First-principles data

DFT-r2SCAN run on Ag4P2S7 (space group C2/c), neutral Ag vacancy, site 8f at 0.04 0.22 0.05, Ag-rich finished: defect formation energy = 0.87 eV
DFT-HSE06 run on diamond-cubic Ge (space group Fd-3m), As on Ge's site next to Bi on Ge's site finished: trap level Et − Ev (2+/0) = 0.32 eV, trap depth Ec − Et (2+/0) = 0.43 eV
r²SCAN+rVV10 run on SiTe2 (space group I-42d), (101) surface, ending in half a plane of Te over Te and Si finished: outward relaxation of surface Te atoms relative to the slab center = 0.13 Å
DFT-r2SCAN run on baddeleyite-type hafnium oxide, Sc–Sc defect pair (Sc_Hf–Sc_Hf) finished: trap level Et − Ev (0/2-) = 0.41 eV
DFT-r2SCAN run on TaFe2 (space group P63/mmc), dilute Si solute (remark: it replaces Fe; with a chemical potential of -0.05 eV for the replaced atom) finished: ΔH_sol (elemental solute reference) = -1.68 eV
r²SCAN+rVV10 run on potassium monophosphide (KP) (space group P212121), neutral P vacancy, site 4a at 0.09 0.58 0.53, P-rich finished: defect formation energy (no ionic relaxation) = 1.97 eV, total magnetic moment change ΔM = 1 μB
r²SCAN with HSE06 band edges run on Y2ZnO4 (space group C2/m), Zr on Y's site, site 4i at 0.11 0 0.45, in the growth that favours it most finished: formation energy in the +1 charge state with the Fermi level at the valence band maximum = -2.73 eV
r²SCAN with HSE06 band edges run on zinc-blende ZnS (space group F-43m), Eu on Zn's site finished: unpaired electron count at charge +1 = 6, unpaired electron count at charge 0 = 7